When Ti2Zr2N3 (C2/m) (on the lattice of Ti2V2N3) is calculated with r²SCAN, the density of states within about 0.2 eV of the Fermi level is 0.346 states/eV per atom.
When ZrZnAl2 (P4/mmm) (on the lattice of ZrAuAl2) is calculated with SCAN, the density of states within about 0.2 eV of the Fermi level is 0.251 states/eV per atom.
When Pt3TeSSe4 (P3m1) (+2% biaxial strain in (0001), no Poisson relaxation) is calculated with MS0, the density of states within about 0.2 eV of the Fermi level is 0.205 states/eV per atom.
When Ta2Se (P4/nmm) is calculated with SCAN+rVV10, the density of states within about 0.2 eV of the Fermi level is 0.590 states/eV per atom.
When AlPtS2 (R-3m) is calculated with LDA, the density of states within about 0.2 eV of the Fermi level is 0.498 states/eV per atom and the mean Fermi velocity is 4.212 10⁵ m/s.
We ran HISS on LiZn2GaCd (I-4m2) (remark: doubtful: it relaxed to a cell whose proportions differ from the given one's by over 8%) and found that its density of states within about 0.2 eV of the Fermi level is 0.402 states/eV per atom.
We ran optB88-vdW on GaGe (Cmc2_1) and found that its density of states within about 0.2 eV of the Fermi level is 0.176 states/eV per atom and its mean Fermi velocity is 10.07 10⁵ m/s.
We ran LDA on NaBVO4 (I-4) and found that its density of states within about 0.2 eV of the Fermi level is 0.512 states/eV per atom, its spin polarisation near the Fermi level is 100 % and its largest spin moment on one atom is 0.907 μB.
When LaIrCoO6 (P312) is calculated with GGA-PBEsol, the density of states within about 0.2 eV of the Fermi level is 0.501 states/eV per atom, the spin polarisation near the Fermi level is 8.23 % and the largest spin moment on one atom is 0.711 μB.
We ran GGA-PBEsol on Sr2AgZn (P4/mmm) and found that its density of states within about 0.2 eV of the Fermi level is 0.869 states/eV per atom, its shear modulus (Hill average) is 17.23 GPa, its Young's modulus (Hill average) is 43.48 GPa, its elastic constant C11 is 47.93 GPa, its elastic constant C12 is 22.52 GPa and its elastic constant C13 is 21.32 GPa.
When V2W (I4/mmm) is calculated with rMS-RPBEl, the density of states within about 0.2 eV of the Fermi level is 1.208 states/eV per atom and the mean Fermi velocity is 4.118 10⁵ m/s.
When Ti3CuZn2 (P4/mmm) is calculated with GGA-PBEsol, the density of states within about 0.2 eV of the Fermi level is 1.190 states/eV per atom, the spin polarisation near the Fermi level is -2.90 % and the largest spin moment on one atom is 0.238 μB.
When CaRu2Zn2B (P4/mmm) is calculated with HSE, the density of states within about 0.2 eV of the Fermi level is 0.389 states/eV per atom, the shear modulus (Hill average) is 52.79 GPa, the Young's modulus (Hill average) is 137.4 GPa, the elastic constant C11 is 300.6 GPa, the elastic constant C12 is 46.50 GPa and the elastic constant C13 is 51.94 GPa.
When CaAgZnAl2 (Imm2) (on the lattice of SrAgZnAl2) is calculated with GGA-PBEsol, the density of states within about 0.2 eV of the Fermi level is 0.452 states/eV per atom, the Drude plasma energy (mean over directions) is 6.138 eV and the resistivity times mean free path, ρλ (mean over directions) is 11.11 10⁻¹⁶ Ω m².
When CrIn4 (Im-3m) is calculated with LAK, the density of states within about 0.2 eV of the Fermi level is 0.142 states/eV per atom.
We ran r²SCAN on Al2ScZn (F-43m) (with the lattice vectors of Mg2ScZn) (remark: doubtful) and found that its density of states within about 0.2 eV of the Fermi level is 0.719 states/eV per atom and its mean Fermi velocity is 6.257 10⁵ m/s.
We ran r²SCAN on TiF (R-3m) (biaxially strained by -1% in the (0001) plane) and found that its density of states within about 0.2 eV of the Fermi level is 0.316 states/eV per atom and its mean Fermi velocity is 1.784 10⁵ m/s.
We ran WC on La2GaAl2Ge (P-6m2) (biaxially strained by -0.5% in the (0001) plane) and found that its density of states within about 0.2 eV of the Fermi level is 0.438 states/eV per atom, its energy relative to the unstrained cell is 0.707 meV/atom and its mean in-plane stress, positive in tension is -0.907 GPa.
When InAsSnS (R3m) is calculated with AM05, the density of states within about 0.2 eV of the Fermi level is 0.153 states/eV per atom and the mean Fermi velocity is 4.565 10⁵ m/s.
We ran LDA on Cr4In (I4/m) and found that its density of states within about 0.2 eV of the Fermi level is 0.862 states/eV per atom.
When Ga4N2PAs (P3m1) is calculated with WC, the density of states within about 0.2 eV of the Fermi level is 0.064 states/eV per atom.
We ran rev-vdW-DF2 on Nb2IrCo5 (Amm2) and found that its density of states within about 0.2 eV of the Fermi level is 0.909 states/eV per atom.
We ran HSE on SrCaBr2 (R-3m) (-3% strain applied along the [1-100] axis) and found that its density of states within about 0.2 eV of the Fermi level is 0.322 states/eV per atom, its mean Fermi velocity is 4.459 10⁵ m/s, its energy relative to the unstrained cell is 2.293 meV/atom and its uniaxial stress, positive in tension is -0.532 GPa.
When HfWSe2Te2 (P-6m2) is calculated with rVV10+SOC, the density of states within about 0.2 eV of the Fermi level is 0.417 states/eV per atom.